Calculated properties

crystal & case & theory & E$_{vac}$ − E$_{CBM}$ [eV] \\
\hline
HfSnO$_{4}$ & slab model of the (001) surface, ~10 Å thick, indexed on the ordered crystal's axes, outermost O replaced by Se & rev-vdW-DF2 & 6.33 \\